Formula; Case; Theory; Remark; Result
V_O–2H complex near the o-HfO2(100)/a-SiO2 interface; 0.3 Å from interface 1, on the orthorhombic HfO2 side; HISS; "one site in one model; includes a wider rearrangement of the stack; the passivant doesn't stay bonded at the defect; its depth differs with its charge; not checked against measurements"; passivation reaction energy (negative if exothermic) exchanging atoms with H2 molecules (Fermi level at mid-gap of orthorhombic HfO2) -0.72 eV
C in place of O with additional H near the interface of amorphous SiO2 atop amorphous InGaZnO4 in model 2; depth in a-InGaZnO4 = 1.9 Å, relative to interface 1; HISS; "one site in one model; includes a wider rearrangement of the stack; an unsure charge correction; the passivant doesn't stay bonded at the defect; its depth differs with its charge; not checked against measurements"; passivation reaction energy (negative if exothermic) exchanging atoms with H2 molecules (Fermi level at mid-gap of amorphous InGaZnO4) -2.09 eV
an O vacancy with added H near the interface of HfO2/SiO2 on Si(001) (model 2); 0.0 Å into the Si from interface 1, the upper (001) face of Si against SiO2; r²SCAN; "one site in one model; not checked against measurements"; passivation reaction energy (negative if exothermic) exchanging atoms with H2 molecules (Fermi level at mid-gap of Si) 0.53 eV
carbon on the oxygen site with added hydrogen near the interface of a-Al2O3 on a-InGaZn4O7; depth in a-Al2O3 = 0.3 Å, relative to interface 1; HSE; "one site in one model; includes a wider rearrangement of the stack; its depth differs with its charge; the passivant doesn't stay bonded at the defect; a nearby site is lower; a lower state of another sort isn't counted; an unsure charge correction; not checked against measurements"; passivation reaction energy (negative if exothermic) exchanging atoms with H2 molecules (Fermi level at mid-gap of amorphous InGaZn4O7) -1.34 eV
O vacancy with added H near the interface of SiO2 on the polar faces of 4H-SiC; in a-SiO2 3.1 Å from interface 1, the Si-face 4H-SiC(0001)/a-SiO2 interface; r²SCAN; "one site in one model; not checked against measurements"; passivation reaction energy (negative if exothermic) exchanging atoms with H2 molecules (Fermi level at mid-gap of 4H-SiC) -0.25 eV
tin on the gallium site with added hydrogen near the interface of a-HfO2 on a-InGaZnO4; depth in a-InGaZnO4 = 2.4 Å, relative to interface 2; HISS; "one site in one model; not checked against measurements"; passivation reaction energy (negative if exothermic) exchanging atoms with H2 molecules (Fermi level at mid-gap of amorphous InGaZnO4) -1.88 eV
Ga vacancy with added 3 H near the interface of Si3N4 on the polar faces of Al0.25Ga0.75N; Al0.25Ga0.75N side of interface 1 with Si3N4 (Al0.25Ga0.75N(0001), metal polarity), distance 3.2 Å; HISS; "one site in one model; not checked against measurements"; passivation reaction energy (negative if exothermic) exchanging atoms with H2 molecules (Fermi level at mid-gap of Al0.25Ga0.75N) -7.19 eV
Sn on Ga's site with added H near the interface of amorphous Al2O3 on β-Ga2O3(-201); 0.5 Å into the β-Ga2O3 from interface 1; HISS; "one site in one model; not checked against measurements"; passivation reaction energy (negative if exothermic) exchanging atoms with H2 molecules (Fermi level at mid-gap of β-Ga2O3) -1.32 eV
near-interface O vacancy complexed with 2 H atoms at a-SiO2/β-Ga2O3(-201); 1.0 Å from interface 1 on the β-Ga2O3 side; r²SCAN; "one site in one model; the passivant doesn't stay bonded at the defect; its depth differs with its charge; not checked against measurements"; passivation reaction energy (negative if exothermic) exchanging atoms with H2 molecules (Fermi level at mid-gap of β-Ga2O3) -2.47 eV
C on Ga's site with added H near the interface of Si3N4 on the polar faces of GaN; Ga-face GaN(0001)/Si3N4, interface no. 1, 5.7 Å on the GaN side; HISS; "one site in one model; the passivant doesn't stay bonded at the defect; not checked against measurements"; passivation reaction energy (negative if exothermic) exchanging atoms with H2 molecules (Fermi level at mid-gap of GaN) -1.19 eV
an As dangling bond (backed by three Ga) with added H near the interface of HfO2 on GaAs(110); 1.1 Å into the GaAs from interface 2, the lower (110) face of GaAs against HfO2; r²SCAN; "one site in one model; a lower structure may be missing; not checked against measurements"; passivation reaction energy (negative if exothermic) exchanging atoms with H2 molecules (Fermi level at mid-gap of GaAs) -0.16 eV
O DB (two Al backbonds) + H near the a-Al2O3/ML-MoS2 interface; depth in a-Al2O3 = 1.3 Å, relative to interface 1; HSE06+D3(BJ); "one site in one model; the defect moves or rebonds away from this site; a lower structure may be missing; not checked against measurements"; passivation reaction energy (negative if exothermic) exchanging atoms with H2 molecules (Fermi level at mid-gap of monolayer MoS2) -2.15 eV